First-principles data

Calculations on rhombohedral ordered Hf$_{0.25}$Zr$_{0.75}$I$_2$ (#160) with rev-vdW-DF2 (remark: doubtful: it includes the strain energy of another functional's geometry) yield a formation energy of -1.1 eV/atom.
Calculations on tetragonal TlPO$_4$ (#82) with SevenNet-0 (machine-learned potential) (remark: doubtful: it relaxed to a cell whose proportions differ from the given one's by over 8%) yield a bulk modulus of 16 GPa.